{"formula": "Ga4NP2Sb", "sg": "No. 6", "xc": "optPBE-vdW", "density of electronic states g(E) within roughly 0.2 eV on either side of the Fermi level [states/eV per atom]": 0.156}
{"formula": "Ga4Pt4PdNi3", "sg": "No. 8", "xc": "GGA-PBEsol", "V/N [A^3/atom]": 13.6}
{"formula": "Cr3Si-type SnMo3", "xc": "GGA-PBEsol", "V/N [A^3/atom]": 16.2}
{"formula": "ZnLiNaS2", "sg": "No. 156", "case": "+1.5% biaxial strain in the (0001) plane", "xc": "TASK", "electron effective mass [mₑ]": 0.29}
{"formula": "RuLaCs2O6", "sg": "No. 225", "xc": "GGA-PBEsol", "density of electronic states g(E) within roughly 0.2 eV on either side of the Fermi level [states/eV per atom]": 0.538, "GH [GPa]": 50.41, "Young's modulus (Voigt–Reuss–Hill average) [GPa]": 131.6, "elastic tensor component C11 [GPa]": 197.8, "elastic tensor component C12 [GPa]": 70.16, "elastic tensor component C44 [GPa]": 43.03}
{"formula": "RbAuF4", "sg": "P4/mmm", "case": "at 10 GPa", "xc": "GGA-PBEsol", "density of electronic states g(E) within roughly 0.2 eV on either side of the Fermi level [states/eV per atom]": 0.145}
{"formula": "Ga3PdSr2", "sg": "No. 69", "xc": "PET-MAD-S 1.6 (machine-learned potential)", "remark": "without LO-TO splitting", "highest Γ-point phonon frequency [1/cm]": 199}
{"formula": "CdPd2", "sg": "No. 194", "xc": "r2SCAN-L", "enthalpy of formation [eV/atom]": -0.30}
{"formula": "GaAlLi2K4P4", "sg": "No. 23", "case": "at 8 GPa", "xc": "r²SCAN", "V/N [A^3/atom]": 19.5}
{"formula": "C14H14Br2N2OZn", "sg": "No. 2", "xc": "DFT-LDA", "calculated band gap [eV]": 2.02}
{"formula": "ordered Al0.75Ga0.25O", "sg": "No. 5", "case": "-2% biaxial strain in the (001) plane", "xc": "r²SCAN", "strong-absorption edge at α = 10 × 10⁴ cm⁻¹ [eV]": 2.783, "optical reflectivity at a wavelength of 589 nm [%]": 14.35, "optical constant n at 589 nm": 2.220, "extinction coefficient k at 589 nm": 0.000, "optical constant n at 193 nm": 1.919, "extinction coefficient k at 193 nm": 0.626}
{"formula": "AlNi2CaSi", "sg": "No. 119", "case": "on the lattice of CaNi2AlGa", "xc": "HSE", "density of electronic states g(E) within roughly 0.2 eV on either side of the Fermi level [states/eV per atom]": 0.394}